DFT results

Compound, Symmetry, Case, Functional, Remark, E_vac − EF [eV], measured
Pt, Fm3̄m, "(001) surface, 3.9 Å thick layer", PBE+SOC, -, 5.71, "Pt (fcc (A1), Fm-3m): work function 5.3 eV (thermionic)"
MnP-type NiSi, Pnma, "(001) surface, 11.2 Å thick layer", GGA-PBEsol, -, 4.33, NiSi (Pnma): work function 4.82 eV
CuSe2, Pa-3, "(001) surface, 12.1 Å film", GGA-PBEsol, -, 4.98, -
ZrTiSi4, P2/c, "(001) surface, 4.3 Å film", GGA-PBEsol, doubtful, 3.68, -